According to HSE06 on r2SCAN geometries, an In atom (bonded to 5 O at 2.08 to 2.18 Å) in amorphous In-Ga-Zn oxide (In:Ga:Zn = 2:1:1) (defect-free, quenched sample 3) (remark: such values missed their lab check, which had only other elements; a learned potential made the glass) has a quadrupole coupling C_Q of ¹¹⁵In of -154 MHz.
According to r2SCAN, an In atom (bonded to 4 O; 1.81 Å from the defect) at an O vacancy (charge +2; the missing O was bonded to 1 In, 1 Ga and 1 Zn; nearest metals In at 1.8 Å, Zn at 2.1 Å, Ga at 2.5 Å, Zn at 2.8 Å and Zn at 3.1 Å) in low-density a-InGaZnO₄ model with ρ = 5.24 g·cm⁻³ (remark: such values missed their lab check, which had only other elements; a learned potential made the glass; includes a lasting rearrangement of the glass) has a quadrupole coupling C_Q of ¹¹⁵In of -146 MHz and a field-gradient asymmetry η of 0.55.
At the HSE06 on r2SCAN geometries level, an In atom (bonded to 6 O; 3.44 Å from the defect) at an O vacancy holding one H (charge +1; as H on metal; the missing O was bonded to 3 In; nearest metals In at 2.1 Å, In at 2.2 Å, In at 2.3 Å, In at 3.5 Å and In at 3.8 Å) in amorphous oxide with a metal composition of In:Ga:Zn = 10:1:1 (remark: such values missed their lab check, which had only other elements; a learned potential made the glass) shows a quadrupole coupling C_Q of ¹¹⁵In of -72 MHz.
At the HSE06 on r2SCAN geometries level, an In atom (bonded to 6 O at 2.07 to 2.34 Å) (the higher in coupling of 2 such) in amorphous In₂O₃ (defect-free, melt-quenched sample 1) (remark: such values missed their lab check, which had only other elements; a learned potential made the glass) shows a quadrupole coupling C_Q of ¹¹⁵In of 259 MHz.